Simulation summary

MnFeCo2 (space group P4/mmm, #123); r²SCAN; average formation energy E_f for a vacancy set: 2.30 eV